First-principles data

formula, symmetry, theory, result
Ba4Cu3ZrO9, #223, HSE, calculated least direct gap 3.12 eV
ScMoTcRu, #216, r²SCAN, density 9.15 g/cm³; energy above competing phases 34 meV/atom; cohesive energy 5.84 eV/atom; states at Fermi level 0.27 per eV per atom
BaIn2P2, #11, r²SCAN, density 5.13 g/cm³; energy above competing phases -17 meV/atom; cohesive energy 3.49 eV/atom
AuCdSn, F-43m, GGA-PBEsol, volume 23.0 Å³/atom
YOI, P4/nmm, DD-RSH-CAM with spin-orbit coupling, calculated excess of the least direct gap over the band gap by DD-RSH-CAM 0.15 eV
V2ReMn, #225, r²SCAN, magnetic moment 0.04 μB/atom
RbCa(OH)3, #1, r2SCAN+rVV10, magnetic moment 0.00 μB/atom
Li3Co2H9, #164, r²SCAN, magnetic moment 0.00 μB/atom
BiFeTeO6, #163, r2SCAN+U, largest atomic moment 4.01 μB; magnetisation 0.00 T; lead of parallel spins over the best other order -4 meV per magnetic atom
Ba2Rh3ZnP4, #21, r²SCAN, volume 20.1 Å³/atom
Na2PdSb2, Cmcm, r2SCAN+rVV10, shear modulus 12 GPa; Young's modulus 30 GPa
Rb4TeO5, #79, r2SCANh, calculated band gap 3.18 eV